{"compound": "ordered In0.25Ga0.75S", "system": "2D slab", "method": "RPBE", "remark": "doubtful: it includes the strain energy of another functional's geometry", "alloy formation energy referenced to the corresponding InS and GaS sheets [meV atom⁻¹]": 18.78}